First-principles data

orthorhombic HfZr2NbN4 [Cmmm], (001)-plane biaxial strain: +2.25%, cell clamped out of plane by PET-OMAD-S (machine-learned potential) → strain energy 20.79 meV/atom, mean biaxial stress (tension positive) 12.17 GPa
cubic Ca2OsH6 [Fm-3m], under biaxial strain of -1% in the (110) plane by DFT-PBEsol → strain energy 1.275 meV/atom, mean biaxial stress (tension positive) -1.402 GPa
zinc-blende cadmium telluride, under biaxial strain of +1% in the (111) plane by DFT-r2SCAN → strain energy 1.340 meV/atom, mean biaxial stress (tension positive) 0.704 GPa
Sn7Si [P3m1], +1.5% biaxial strain in the (0001) plane by DFT-r2SCAN → strain energy 4.714 meV/atom, mean biaxial stress (tension positive) 1.435 GPa
Pb2BiTaO6 [Amm2], -3% biaxial strain in the (100) plane by PET-OMat-S (machine-learned potential) → strain energy 6.859 meV/atom, mean biaxial stress (tension positive) -2.196 GPa
tetragonal TiNiSi2 [P4/mmm], +2.4% strain along [001], no Poisson relaxation by PET-MAD-S 1.6 (machine-learned potential) → strain energy 6.147 meV/atom, uniaxial tensile stress (negative in compression) 6.538 GPa
orthorhombic InGaN2 [Pmc21], uniaxial [001] strain of -0.5% by DFT-PBE → strain energy 0.296 meV/atom
dyscrasite (Ag3Sb) [Pmm2], under biaxial strain of +0.5% in the (001) plane by DFT-PBEsol (remark: doubtful) → strain energy 0.358 meV/atom
rhombohedral bismuth ferrite [R3c], uniaxial [0001] strain of +1% by MACE-MPA-0 (machine-learned potential) (remark: not the ground state) → strain energy 0.478 meV/atom, uniaxial tensile stress (negative in compression) 1.169 GPa
monoclinic AlScTa2O8 [P2], uniaxial [001] strain of +2% by SevenNet-l3i5 (machine-learned potential) → strain energy 3.335 meV/atom, uniaxial tensile stress (negative in compression) 4.834 GPa
trigonal MnFe2Ni9 [P-3m1], +3% strain along [11-20], no Poisson relaxation by MEAM (force field) → strain energy 8.660 meV/atom, uniaxial tensile stress (negative in compression) 7.821 GPa
Mn2CoNiSb2 [R3m], +0.8% biaxial strain in the (11-20) plane by MACE-MPA-0 (machine-learned potential) → strain energy 1.423 meV/atom, mean biaxial stress (tension positive) 1.640 GPa
rhombohedral SiGe [R-3m], under biaxial strain of +1% in the (10-10) plane by DFT (LDA) → strain energy 2.411 meV/atom, mean biaxial stress (tension positive) 1.826 GPa
trigonal BaGaGeH [P3m1], under biaxial strain of +3% in the (11-20) plane by PET-OMat-S (machine-learned potential) → strain energy 10.60 meV/atom, mean biaxial stress (tension positive) 2.411 GPa
LaY2LuO6 [P3m1], +3% uniaxial strain along [0001] by DFT-PBE → strain energy 4.279 meV/atom, uniaxial tensile stress (negative in compression) 3.399 GPa
sinoite (disilicon dinitride oxide), +2% strain along [100], no Poisson relaxation by PET-MAD-S 1.6+D3(BJ) (machine-learned potential) → strain energy 4.390 meV/atom, uniaxial tensile stress (negative in compression) 6.076 GPa